Calculated properties

compound  space group  system  method  remark  result
AlVO4  C2221  electrons  r²SCAN with spin–orbit coupling  -  Seebeck coefficient at 900 K and a carrier concentration of 1e+18 cm⁻³ -847 μV/K; Seebeck coefficient at 900 K and a carrier concentration of 1e+19 cm⁻³ -648 μV/K; Seebeck coefficient at 900 K and a carrier concentration of 1e+20 cm⁻³ -450 μV/K; Seebeck coefficient at 900 K and a carrier concentration of 1e+21 cm⁻³ -251 μV/K
CaLaO(BO3)  Pnma, #62  -  DFT (r2SCAN)  -  average volume per atom 14.4 A^3/atom
Mn2SnSe4  Pnma, #62  at 300 K  r²SCAN+rVV10  -  cutoff frequency for 50% of the phonon heat transport in 100 nm grains 37 1/cm; cutoff frequency for 90% of the phonon heat transport in 100 nm grains 94 1/cm
Sr2CaPtO6  P21/c  at 600 K  DFT (r2SCAN)  -  100 × F_cubic/F_harmonic at classical thermal displacements 22; percent 4-phonon contribution to τ⁻¹ of heat-carrying phonons 17; percent of lattice heat conduction due to interband phonon tunneling 30
Bi3Al5O12  Ia-3d, #230  -  DFT (r2SCAN)  -  1D u_rms(Bi) at 298 K 0.085 Å; 1D u_rms(Al) at 298 K 0.062 Å; 1D u_rms(O) at 298 K 0.074 Å
Rb2CuTaSe4  Fddd, #70  -  r²SCAN+rVV10  -  pressure shift rate of the highest-frequency vibrational mode 4.2 cm-1/GPa; mode gamma of the highest-energy phonon 0.29; smallest Gruneisen parameter of phonon modes at 50 cm-1 and above 0.2; incompressibility 20 GPa
rock-salt LaS  Fm-3m  -  r²SCAN+rVV10  -  Raman efficiency of the strongest peak 0 ×10⁻⁹ per cm per sr; total Raman scattering efficiency S 0 ×10⁻⁹ per cm per sr
CASN  P2_1, #4  at 600 K  DFT (r2SCAN)  -  cutoff frequency for 50% of the phonon heat transport in 100 nm grains 122 1/cm; cutoff frequency for 90% of the phonon heat transport in 100 nm grains 477 1/cm
Co3O2F4  P2_1/c, #14  at 300 K  r²SCAN+U  -  lattice thermal conductivity along the a axis within a single 100 nm grain 4.8 W/m·K; intragrain lattice thermal conductivity along b for a grain size of 100 nm 5.0 W/m·K; c-axis κph within one 100 nm crystallite 6.7 W/m·K
InGaSeS2  Cmc2_1, #36  at 300 K  r²SCAN+rVV10  -  phonon thermal conductivity along the a axis 6.7 W/m·K; κ_lat (b axis) 1.1 W/m·K; κph ∥ c 5.9 W/m·K
Pb2TiO(SeO3)2ClF  P2_1, #4  -  DFT (r2SCAN)  signs depend on the cell's orientation  electronic term of the EO tensor element r22 -0.28 pm/V; electronic term of the EO tensor element r32 -0.45 pm/V; electronic term of the EO tensor element r12 -0.01 pm/V; electronic term of the EO tensor element r52 0.20 pm/V; electronic term of the EO tensor element r43 -0.39 pm/V; electronic term of the EO tensor element r41 0.15 pm/V
Ca2TaWN5  Cmc2_1, #36  at 600 K  DFT (r2SCAN)  -  lattice thermal conductivity along the a axis within a single 100 nm grain 3.7 W/m·K; intragrain lattice thermal conductivity along b for a grain size of 100 nm 1.2 W/m·K; c-axis κph within one 100 nm crystallite 1.1 W/m·K
LaBiO4  P21/c  at 600 K  DFT (r2SCAN)  -  phonon thermal conductivity along the a axis 1.6 W/m·K; κ_lat (b axis) 2.3 W/m·K; κph ∥ c 2.6 W/m·K
scandium(III) telluride  P-31c, #163  at 300 K  r²SCAN+rVV10  -  cutoff frequency for 50% of the phonon heat transport in 100 nm grains 45 1/cm; cutoff frequency for 90% of the phonon heat transport in 100 nm grains 98 1/cm
ordered Mg0.25Cd0.75O  Cmmm, #65  at 300 K  DFT (r2SCAN)  -  phonon frequency at which cumulative κ_lat reaches 50% of the total 48 1/cm; phonon frequency at which cumulative κ_lat reaches 90% of the total 152 1/cm
ZrSnSe4  Imm2, #44  at 600 K  r²SCAN+rVV10  -  100 × F_cubic/F_harmonic at classical thermal displacements 26; percent 4-phonon contribution to τ⁻¹ of heat-carrying phonons 18; percent of lattice heat conduction due to interband phonon tunneling 9